compound & space group & functional & atomic volume [Å³/atom] \\
\hline
CrTiO4 & Cmmm & r²SCAN+U & 10.1 \\
Eu3Cu2Se4 & C2/m & r²SCAN & 24.7 \\